Calculated properties

V4MnCrAl2 in Pmmm, 2 + 2 superlattice
functional: DFT-r2SCAN
mean distance from Cr to its 14 nearest neighbours: 2.715 Å